[HSE06 on r2SCAN geometries] a-InGaZnO (In:Ga:Zn = 2:1:3), Zn atom (bonded to 4 O; 3.76 Å from the defect) at an O vacancy holding one H (charge -1; as H on metal; the missing O was bonded to 3 In; nearest metals In at 2.1 Å, In at 2.6 Å, In at 2.6 Å, Ga at 2.6 Å and Ga at 3.1 Å) (remark: such values missed their lab check; a learned potential made the glass; the structure isn't a minimum in HSE06; it may ionize in a larger cell; metals trap two of the electrons, and in HSE06 such forms are almost never as stable as charge +1): ⁶⁷Zn quadrupolar coupling constant C_Q = 15.2 MHz
[HSE06 on r2SCAN geometries] a-InGaZnO (In:Ga:Zn = 2:1:2), Zn atom (bonded to 4 O; 3.33 Å from the defect) at an O vacancy holding one H (charge +1; as H on metal; the missing O was bonded to 1 In, 1 Ga and 1 Zn; nearest metals Ga at 1.7 Å, In at 2.3 Å, Zn at 2.4 Å, In at 3.3 Å and Zn at 3.3 Å) (remark: such values missed their lab check; a learned potential made the glass; the sign means little, as η is near 1): ⁶⁷Zn quadrupolar coupling constant C_Q = 10.8 MHz
[LAK on r2SCAN geometries] amorphous In-Zn-O with In:Zn = 1:2, Zn atom (bonded to 4 O at 1.97 to 2.00 Å), defect-free, melt-quenched sample 5 (remark: such values missed their lab check; a learned potential made the glass): ⁶⁷Zn quadrupolar coupling constant C_Q = 17.0 MHz
[HSE06 on r2SCAN geometries] amorphous In-Zn oxide (In:Zn = 1:5), Zn atom (bonded to 4 O; 3.31 Å from the defect) at interstitial H (charge -1; as H on metal; nearest metals Zn at 1.6 Å, Zn at 1.8 Å, Zn at 2.2 Å, Zn at 3.3 Å and Zn at 3.3 Å) (remark: such values missed their lab check; a learned potential made the glass; usually not the lowest form at this charge; includes a lasting rearrangement of the glass): ⁶⁷Zn quadrupolar coupling constant C_Q = -27.9 MHz
[HSE06 on r2SCAN geometries] amorphous Ga-Zn-O with Ga:Zn = 5:1, Zn atom (bonded to 4 O; to 3 O without the defect; 2.50 Å from the defect) at interstitial H (charge +1; as a hydroxyl; nearest metals Ga at 2.4 Å, Zn at 2.5 Å, Zn at 2.5 Å, Ga at 2.6 Å and Ga at 2.8 Å) (remark: such values missed their lab check; a learned potential made the glass): ⁶⁷Zn quadrupolar coupling constant C_Q = 25.2 MHz
[r2SCAN] amorphous Ga-Zn-O with Ga:Zn = 1:1, Zn atom (bonded to 4 O; 3.04 Å from the defect) at an O vacancy with one H 2.2 Å away (charge -1; as H on metal; the missing O was bonded to 2 Ga and 2 Zn; the metals nearest to the vacant site are Ga at 1.4 Å, Ga at 1.6 Å, Zn at 2.1 Å, Zn at 2.6 Å and Zn at 2.7 Å) (remark: such values missed their lab check; a learned potential made the glass; metals trap two of the electrons): ⁶⁷Zn quadrupolar coupling constant C_Q = 15.0 MHz, electric-field-gradient (EFG) asymmetry η = 0.68
[LAK on r2SCAN geometries] amorphous Ga-Zn-O with Ga:Zn = 1:5, Zn atom (bonded to 4 O at 1.96 to 2.05 Å), defect-free, melt-quenched sample 5 (remark: such values missed their lab check; a learned potential made the glass): ⁶⁷Zn quadrupolar coupling constant C_Q = 19.4 MHz
[LAK on r2SCAN geometries] amorphous Ga-Zn oxide (Ga:Zn = 1:2), Zn atom (neighbours O at 1.93, 2.18 and 2.36 Å; H at 1.53 Å; nearest metal Zn at 2.83 Å; 1.53 Å from the defect) at an O vacancy holding two H (charge 0; as two H on metals; the missing O was bonded to 1 Ga and 3 Zn; nearest metals Ga at 1.8 Å, Zn at 2.1 Å, Zn at 2.2 Å, Zn at 3.1 Å and Zn at 3.2 Å) (remark: such values missed their lab check; a learned potential made the glass; includes a lasting rearrangement of the glass): ⁶⁷Zn quadrupolar coupling constant C_Q = -52.6 MHz, electric-field-gradient (EFG) asymmetry η = 0.80
[LAK on r2SCAN geometries] amorphous In-Zn-O with In:Zn = 1:3, Zn atom (bonded to 5 O; to 4 O without the defect; 3.96 Å from the defect) at an O vacancy holding two H (charge +2; as one H on metal and a hydroxyl; the missing O was bonded to 1 In and 3 Zn; nearest metals In at 1.9 Å, Zn at 2.2 Å, Zn at 2.2 Å, Zn at 2.3 Å and In at 3.3 Å) (remark: such values missed their lab check; a learned potential made the glass): ⁶⁷Zn quadrupolar coupling constant C_Q = -20.6 MHz